PBE run on Pd3Li (Pm-3m, No. 221), (111) surface plane, film 6.7 angstroms in thickness finished: mean distance to the closest neighbouring atom = 2.719 angstrom, z_max − z_min of the slab's atomic positions = 4.553 angstrom, minimum nearest-neighbour distance = 2.710 angstrom